Calculated properties

| Formula | Space group | Functional | ΔE_f [eV/atom] |
|---|---|---|---|
| yttrium digermanate | #11 | PBEsol | -2.6 |
| Zr5TiSn2 | #139 | LDA | -0.4 |